{"compound": "adsorbed GeCl4 on amorphous Al2O3 at an OH coverage of 7.2 groups per nm²", "system": "coverage 0.90 per nm², intact", "method": "HSE06-D3//r²SCAN+rVV10", "remark": "not checked against measurements; one small patch, and a learned potential made the glass; the surface is metastable, as it has a lower form; a bond of the surface opens", "energy of adsorption, negative when adsorption is favorable [eV]": -1.02}
{"compound": "Al(CH3)2Br adsorbate on Mo(321)", "method": "rev-vdW-DF2", "remark": "this method missed its lab check; some starts fell apart, so it may be short-lived", "E_ad (negative = bound) [eV]": -2.89, "formation energy relative to Al(s), HBr(g), CH4(g) and H2(g) [eV]": -2.74}
{"compound": "Al(iPr-amd)(CH3)2 adsorbed on Cu(111)", "system": "iPr-amd: N,N'-diisopropylacetamidinate", "method": "r²SCAN+rVV10//rev-vdW-DF2", "remark": "the same calculation in rev-vdW-DF2 missed its lab check", "E_ad (negative = bound) [eV]": -1.23, "formation energy relative to Al(s), CH4(g), NH3(g) and H2(g) [eV]": 6.42}
{"compound": "AlMe2F adsorbed on α-cristobalite SiO2(101) with 4.9 single silanols per nm²", "system": "coverage 0.61 per nm², intact", "method": "ωB97M-V//r²SCAN+rVV10", "remark": "the same calculation in r2SCAN+rVV10 missed its lab check; counts from the monomer, though the vapour can be largely dimers", "energy of adsorption, negative when adsorption is favorable [eV]": -1.53}
{"compound": "hexafluoroacetylacetone (enol) adsorbed on amorphous Si2N2O with 1.7 NH2, 3.4 OH and 3.4 NH per nm²", "system": "coverage 0.85 per nm², intact", "method": "r²SCAN+rVV10", "remark": "not checked against measurements; one small patch, and a learned potential made the glass; the surface is metastable, as it has a lower form; at best metastable, as a reacted form is lower in r2SCAN+rVV10", "energy of adsorption, negative when adsorption is favorable [eV]": -0.86}
{"compound": "HCl adsorbed on GaN(0001), with OH on three in four of the top Ga atoms and H2O on the rest", "system": "coverage 0.95 per nm², intact", "method": "r²SCAN+rVV10", "remark": "not checked against measurements; the slab has an unscreened polarization field; the surface is metastable, as it has a lower form; at best metastable, as a reacted form is lower in r2SCAN+rVV10", "energy of adsorption, negative when adsorption is favorable [eV]": -0.47}
{"compound": "CO2 on chlorinated m-HfO2(-111) with 2.3 on-top and 6.9 bridge-bonded Cl per nm²", "system": "coverage 0.76 per nm², intact", "method": "RPBE-D3//r²SCAN+rVV10", "remark": "not checked against measurements", "energy of adsorption, negative when adsorption is favorable [eV]": -0.20}
{"compound": "WCl5 adsorbed on Si(100)-(2×1), with one F on each dimer atom", "system": "coverage 0.85 per nm², intact", "method": "rev-vdW-DF2//r²SCAN+rVV10", "remark": "not checked against measurements", "energy of adsorption, negative when adsorption is favorable [eV]": -0.51}
{"compound": "EtOH adsorbed on fluorinated anatase TiO2(101), with 5.2 terminal F and 5.2 bridging F per nm²", "system": "coverage 0.86 per nm², intact", "method": "r²SCAN+rVV10", "remark": "not checked against measurements", "energy of adsorption, negative when adsorption is favorable [eV]": -0.70}
{"compound": "Si0.5Ge0.5(100)-(2×1) with Cl-capped dimers (one Cl per dimer atom) and adsorbed H2", "system": "coverage 0.82 per nm², intact", "method": "r²SCAN+rVV10", "remark": "not checked against measurements; one random arrangement of the alloy", "energy of adsorption, negative when adsorption is favorable [eV]": -0.04}
{"compound": "HfCp2Cl2 adsorbed on Ru(0001), with a quarter layer of O in hcp hollows (2×2)", "system": "coverage 0.99 per nm², intact", "method": "rev-vdW-DF2", "remark": "not checked against measurements", "energy of adsorption, negative when adsorption is favorable [eV]": -1.96}
{"compound": "HI adsorbed on I-precovered Rh(111) with 6.0 I atoms per nm²", "system": "1.01 nm² cell", "method": "optB88-vdW//rev-vdW-DF2", "remark": "the same calculation in rev-vdW-DF2 missed its lab check on clean surfaces", "E_ad (negative = bound) [eV]": -0.58}
{"compound": "Ta(NMe2)5 adsorbed on β-Si3N4(0001) with 6.0 NH2 and 6.0 NH per nm²", "system": "coverage 0.67 per nm², intact", "method": "HSE06-D3//r²SCAN+rVV10", "remark": "not checked against measurements", "energy of adsorption, negative when adsorption is favorable [eV]": -0.80}
{"compound": "TiBr4/monoclinic ZrO2(-111) adsorption system, bare surface", "system": "coverage 0.75 per nm², intact", "method": "ωB97M-V//r²SCAN+rVV10", "remark": "not checked against measurements", "energy of adsorption, negative when adsorption is favorable [eV]": -3.44}
{"compound": "IrI3(ads) on IrSi(011) (b < a < c setting) with outermost Si layer", "method": "rev-vdW-DF2", "remark": "this method missed its lab check", "E_ad (negative = bound) [eV]": -5.32, "formation energy relative to Ir(s), HI(g) and H2(g) [eV]": -3.34}